Calculated properties

Task: estimate the DFT (r2SCAN) result for the (100) surface of Pd5Sn (Cmmm) (8.0 Å film).
Answer: E_surf 1.48 J/m2

Task: estimate the r²SCAN+rVV10 result for the (100) facet of Zr2Co2Sn (Cmmm) (7.8 Å slab).
Answer: E_surf 2.11 J/m2

Task: estimate the vdW-DF3-opt2 result for the (100) facet of RbSnCl3 (P2_1/m) (22.0 Å slab) (remark: doubtful: it includes the strain energy of another functional's geometry).
Answer: E_surf 0.19 J/m2

Q: What does MS1 give for the (100) facet of ThRuSi3 (I4mm) (4.2 Å slab) (remark: doubtful: it includes the strain energy of another functional's geometry)?
A: The E_surf is 1.56 J/m2.

Task: estimate the DFT (r2SCAN) result for the (100) facet of AgCd2AlSe4 (I-42m) (12.0 Å slab).
Answer: E_surf 0.58 J/m2

Task: estimate the hybrid DFT (HSE06) result for the (110) facet of CrPd3Au (C2/c) (8.6 Å slab) (remark: not the ground state; doubtful: it includes the strain energy of another functional's geometry).
Answer: E_surf 1.32 J/m2

Task: estimate the DFT (r2SCAN) result for the (110) facet of TaW5Mo4 (P4/mmm) (8.9 Å slab).
Answer: E_surf 3.28 J/m2

Task: estimate the hybrid DFT (HSE06) result for the (010) facet of InAlPSb (P2_1/m) (9.9 Å slab) (remark: doubtful: it includes the strain energy of another functional's geometry).
Answer: E_surf 0.35 J/m2

Q: What does DFT (PBEsol) give for the (001) facet of Pt5Ge2 (C2/c) (11.1 Å slab)?
A: The E_surf is 1.86 J/m2.

Q: What does DFT (PBEsol) give for the (110) surface of TiTa2NbC4 (P4mm) (11.0 Å film)?
A: The E_surf is 1.85 J/m2.

Task: estimate the TM result for the (110) facet of Hf5NbFe4 (P4/mmm) (8.8 Å slab) (remark: doubtful: it includes the strain energy of another functional's geometry).
Answer: E_surf 2.65 J/m2

Q: What does DFT (PBEsol) give for the (101) surface of La5Ag4Cu (P4/mmm) (3.6 Å film)?
A: The E_surf is 1.12 J/m2.